Calculated properties

Calculations on orthorhombic MgHg$_2$Te$_3$ (#44) with mBEEF yield a cell volume per atom of 34.4 Å³ per atom.
Calculations on cubic InCuPtHf (#216) with PET-OMAD-S (machine-learned potential) yield a bulk modulus K of 154 GPa.